Within TASK, Zn2Ge2PAs3 (space group C2) is found to have a hole mass (harmonic mean over directions) of 0.178 m_e.